Calculated properties

AlInO3 (space group Pnma) by HSE06 with spin-orbit coupling where it matters, at 300 K => density-of-states mass of the electrons in HSE06 0.34 mₑ